Computed values

Q: What does r²SCAN give for LuAlO3 (lutetium orthoaluminate) [#11]?
A: The calculated energy band gap is 4.68 eV.

Q: What does HSE06 give for Zn5HgS4Te2 [#146]?
A: The calculated energy band gap is 1.53 eV.